Calculated properties

Crystal; System; Method; Remark; BE(W 4f7/2) relative to the Fermi edge with single-line experimental calibration [eV]; Binding energy offset of the tungsten 4f7/2 photoemission peak from the substrate's own peak [eV]; W 4f7/2 CLS in the initial-state approximation, relative to the substrate peak [eV]; W 4f7/2 XPS shift due to final-state effects, measured from the substrate's own peak [eV]
clean (110) surface of tungsten; "surface W atom (bonded to 10 W, and to Cl and Al of the adsorbate; 0.1 Å above the adsorbate-free surface's top heavy atom) beside intact adsorbed AlMe2Cl, adsorbed at an areal density of 0.88/nm²"; r²SCAN ΔSCF on r²SCAN+rVV10 geometries; "its lab check passed, but had no case like this; at best metastable, as a reacted form is lower"; 31.33; -0.06; 0.10; -0.16